Simulation summary

ligand-exchange pathway from WBr₅ + TiCl₄ to WBr₄Cl + TiBrCl₃ in the gas phase by r²SCAN-D4//ωB97X-D3(BJ) (remark: not checked against measurements; strong spin-orbit coupling is left out) => transition-state enthalpy at 298 K (relative to the separated reactants, doublet path, step 1 of 2) -2.2 kJ/mol
ligand-exchange pathway from SiH(CH₃)₃ + SiCl(CH₃)₃ to SiHCl(CH₃)₂ + Si(CH₃)₄ in the gas phase by r²SCAN-D4//ωB97X-D3(BJ) (remark: not checked against measurements) => transition-state enthalpy at 298 K (relative to the separated reactants, singlet path, step 1 of 2) 217.3 kJ/mol
the gas-phase ligand exchange BBr3 + BCl3 → BBr2Cl + BBrCl2 by CCSD(T)//ωB97X-D3(BJ) (remark: not checked against measurements; its basis overbinds saddles with such heavy atoms, so the barrier is probably too low) => transition-state enthalpy at 298 K (relative to the separated reactants, singlet path, step 2 of 2) 62.5 kJ/mol
gas-phase reaction CoCp(CO)2 + Si(OCH3)(OSiH3)3 → Co(CH3O)(CO)2 + Si(OSiH3)3(cyclo[CHCHCHCHCH]), second reactant: a molecular model of a methoxy group; surface modeled: silica by PW6B95-D3(BJ)//ωB97X-D3(BJ) (remark: not checked against measurements; a lower saddle may exist) => transition-state enthalpy at 298 K (relative to the separated reactants, triplet path, step 1 of 2) 141.3 kJ/mol
the gas-phase ligand exchange Ta(N(CH3)2)5 + BH3 → TaH(N(CH3)2)4 + BH2N(CH3)2 by PBE0-D3(BJ)//ωB97X-D3(BJ) (remark: not checked against measurements) => transition-state enthalpy at 298 K (relative to the separated reactants, singlet path, step 2 of 2) -117.1 kJ/mol
V(N(CH₃)₂)4 + AlH₃ → VH(N(CH₃)₂)3 + AlH₂(N(CH₃)₂) (gas phase) by ωB97M-V//ωB97X-D3(BJ) (remark: not checked against measurements) => transition-state enthalpy at 298 K (relative to the separated reactants, doublet path, step 1 of 2) -18.0 kJ/mol
gas-phase ligand exchange Ti(CH3)2Cp2 + AlH3 → TiH(CH3)2Cp + AlH2Cp by PW6B95-D3(BJ)//ωB97X-D3(BJ) (remark: not checked against measurements) => transition-state enthalpy at 298 K (relative to the separated reactants, singlet path, step 1 of 2) 21.7 kJ/mol